Simulation summary

compound & symmetry & system & method & remark & result \\
\hline
electron-attachment-induced fragmentation of vapor-phase CoFCl into CoCl⁻ and neutral F & - & - & CCSD(T)//ωB97X-D3(BJ) & not checked against measurements & 0 K thermochemical threshold energy 3.74 eV \\
Ga-O bond cleavage by H3PO4 in aqueous solution in Ga(OH)2(H2O)-OIn(OH)2(H2O) (a cluster model for In, Ga, Zn or Sn oxides such as IGZO or ITO) & - & extra explicit waters: 3, etchant: 1 M, path: new group binds to the metal first & ωB97M-V/C-PCM//B3LYP-D4 & this method missed its lab check; the change with temperature is unreliable; the metal has fewer neighbors than in many solids, so may react far more easily than its film; the metal may hold too few waters; ωB97M-V's barriers on metals are below measured ones; forms with a further bridge, which can be much lower, were left out & log10 of the Eyring rate constant per bond (s⁻¹) at 80 °C and 1 M etchant 7.4; log10 of the Eyring rate constant per bond (s⁻¹) at 160 °C and 1 M etchant 8.4 \\
fcc Rh(111) with a flat, clean surface & - & 100 Å² surface cell & r2SCAN & not checked against measurements & fraction of reflected electrons with conserved in-plane wavevector 1; interband reflection fraction for electrons 0.29 \\
Cr on Pt's site in free-standing monolayer 1T-PtSe2 & - & - & rev-vdW-DF2 & its spin or shape changed in this method; such values missed their lab check & (0/+) CTL above the VBM -0.14 eV; (0/+) CTL below the CBM 1.44 eV; (+1/0) transition level referenced to vacuum -6.00 eV \\
GaP & #186 & (0001) I1 intrinsic stacking fault & PBEsol on r²SCAN geometries & - & change in electron potential energy across the fault in the direction of the cation face 0.004 eV \\
beta-Si3N4 & P63/m & interstitial Si, charge -1, spin 1/2, about Cs symmetry & PBEsol on HSE06 geometries & - & total spin population on the N atoms 0.31 electrons; total spin population on the Si atoms 0.69 electrons \\
the reaction MoO2Br2* → MoO2Br* + Br* on Mo(110) precovered with 10.7 Si per nm² & - & 1.12 nm² cell & rev-vdW-DF2 & this method missed its lab check on clean surfaces' barriers; no saddle, as the path falls straight to the products; the top lies below the separated reactants or products & apparent barrier along the proposed path, referenced to the gas-phase reactant -2.41 eV \\
NbSn2 & Fddd & r2SCAN structure, axes a < b < c & r²SCAN+SOC & - & areal ballistic conductance for transport normal to the (111) plane 0.352 ×10¹⁵ S/m² \\
NiSi & #62 & V_Ni-V_Si divacancy & PBEsol + transition-state theory with r²SCAN vibrations & the same calculation in r2SCAN missed its lab check on diffusion in compounds & log₁₀ of the defect's own diffusivity parallel to b (cm²/s, not multiplied by defect concentration) at 300 °C -8.5 \\
isolated neutral Be–V diatomic system & - & pair energy minus the sum of the isolated-atom energies, lowest state found & scalar-relativistic LDA & not checked against measurements & energy relative to the separated atoms at R = 0.3 Å 882.9 eV; energy relative to the separated atoms at R = 0.35 Å 604.3 eV; energy relative to the separated atoms at R = 0.4 Å 429.2 eV; energy relative to the separated atoms at R = 0.45 Å 315.4 eV; energy relative to the separated atoms at R = 0.5 Å 238.1 eV; energy relative to the separated atoms at R = 0.6 Å 141.3 eV \\
hydroxylated monoclinic HfO2(-111), with 2.3 terminal OH and 2.3 bridging OH per nm² & - & gain peak (mostly the O-H stretch of weakly hydrogen-bonded OH bonded to Hf; the higher in wavenumber of 2 such) in the infrared difference spectrum (after less before, reacting groups only, field normal to the surface, 20 cm-1 line width) of the step O-H* + HfI4 → O-HfI3* + HI, 1.3 nm² cell & r²SCAN+rVV10 & not checked against measurements; the product may have lower forms & increase in infrared intensity per cell (equivalent single line of the same height) 18 km/mol \\
Mo2C & #60 & r²SCAN meta-GGA geometry, axes labelled b, c, a from longest to shortest & HSE06 & - & areal ballistic conductance for transport normal to the (111) plane 0.715 ×10¹⁵ S/m² \\